First-principles data

optB88-vdW on rev-vdW-DF2 geometries run on bare W(110) substrate, ordered monolayer of the alkyne C12H5F17 (R-C≡CH → RCC* + ½ H2, R = 1H,1H,2H,2H-perfluorodecyl), molecules packed at 2.83 per nm², 1 to a cell (remark: this kind of calculation missed its lab check; such changes were mostly too negative; noisy by about 0.05 eV) finished: Φ_coated − Φ_uncoated = 0.39 eV